DFT results

RPBE on rescaled rev-vdW-DF2 geometries run on N absorbed interstitially beneath the Si-terminated (021) surface of C49 TiSi₂, axes a < c < b, the most weakly bound atom of an adsorbed layer of 4.9 N atoms/nm² (4 per cell), with the others left on the surface, most stable site 2.37 to 4.73 Å deep (remark: the same calculation in rev-vdW-DF2 missed its lab check on pure metals; the real surface would probably be partly covered by its own adatoms) finished: energy relative to adsorbed N = 2.01 eV